Simulation summary

PBEsol predicts that Cs2La2ZnCdSe6 (Amm2) (on the lattice of Cs2La2ZnCdTe6) (remark: without LO-TO splitting) has a maximum zone-center phonon frequency (no LO-TO splitting) of 217 1/cm. v2-sregTM gives Al3Fe4 (#139) a total magnetic moment per atom of 1.2 Bohr magnetons per atom. r2SCAN predicts that Cr3Sb8W (#89) has an average volume per atom of 22 Å^3/atom. PBEsol gives Cd2SeTe (#122) (pressure: 2 GPa) a calculated band-gap energy of 0.6 eV. PET-MAD-S 1.6 (machine-learned potential) predicts that Al2Ga2InN5 (#44) has a lowest zone-center optical phonon frequency (negative if imaginary) of 105.0 1/cm, a mean phonon thermal conductivity κ_ph at a temperature of 300 K of 81.31 W m-1 K-1 and a direction-averaged lattice contribution to the thermal conductivity at room temperature with every element isotopically pure of 86.20 W m-1 K-1. r2SCAN gives RuPtO4 (Cmmm) (-1.2% biaxial strain in the (001) plane) (remark: without LO-TO splitting) a maximum zone-center phonon frequency (no LO-TO splitting) of 764 1/cm. PET-OMat-S+D3(BJ) (machine-learned potential) predicts that ClTeY (#129) has a modulus of rigidity (Hill average) of 33.51 GPa, a Hill-averaged Young's modulus of 86.36 GPa, a C11 of 95.96 GPa, a C12 of 62.97 GPa, a C13 of 40.98 GPa and a C33 of 132.2 GPa. GW (G0W0 from HSE06) predicts that BaNbO6Ta (#8) has a calculated band-gap energy of 6.1 eV.